With r2SCAN ΔSCF on r2SCAN+rVV10 geometries, we obtain for a C atom (in C6H18N3Ti; bonded to 3 H and N; one of 6 alike) of the adsorbed product of the step O-H* + Ti(NMe2)4 → O-Ti(NMe2)3* + HNMe2 on hydroxylated hexagonal La2O3(0001), with 10.0 OH per nm² (coverage 0.83 per nm²) (remark: its lab check passed, but had no case like this; one of several forms of this termination; the surface is metastable, as it has a lower form; the product may have lower forms; a little less sure, as it converged slowly) a C 1s BE (vs. E_vac of the adsorbate-free surface, one-point calibration to experiment) of 289.30 eV.

Calculations on GaSb (F-43m) with Se on 3.12% of the Sb sites (5.5×10²⁰ cm⁻³) (periodic array of neutral dopants, at the undoped r2SCAN+rVV10 lattice, no spin-orbit coupling) with LAK on r2SCAN geometries (remark: not checked against measurements) yield a calculated band gap Eg of the undoped host of 0.762 eV.

With LAK on r2SCAN geometries, we obtain for an In atom (with a share of the trapped electrons; neighbours O at 2.10, 2.13, 2.21 and 2.36 Å; nearest metal In at 2.86 Å; 2.94 Å from the defect) at interstitial H (charge -1; as a hydroxyl; nearest metals In at 2.6 Å, Zn at 2.6 Å, Zn at 2.6 Å, In at 2.7 Å and In at 2.8 Å) in amorphous InGaZnO_x (In/Ga/Zn molar ratio 2/1/2) (remark: such values missed their lab check, which had only other elements; a learned potential made the glass; it may ionize in a larger cell; metals trap two of the electrons, and in HSE06 such forms are almost never as stable as charge +1) a ¹¹⁵In nuclear quadrupole coupling constant (C_Q) of 174 MHz and a quadrupolar asymmetry of 0.14.

Calculations on a surface O atom (bonded to 2 Al, and to Zn of the adsorbate; 2.2 Å below the adsorbate-free surface's top heavy atom) beside the adsorbed product of the step O-H* + ZnEt2 → O-ZnEt* + C2H6 on amorphous Al2O3 bearing 7.2 OH groups per square nanometer (adsorbate coverage of 0.90 per nm²) with r2SCAN ΔSCF on r2SCAN+rVV10 geometries (remark: its lab check passed, but had no case like this; one small patch, and a learned potential made the glass; the surface is metastable, as it has a lower form; the product may have lower forms) yield an O 1s BE (vs. E_vac of the adsorbate-free surface, one-point calibration to experiment) of 536.12 eV, an O 1s binding energy shift relative to the substrate peak of 0.09 eV, an initial-state contribution to the O 1s core-level shift relative to the substrate peak of 0.32 eV and a ΔBE_final(O 1s) vs. substrate peak of -0.23 eV.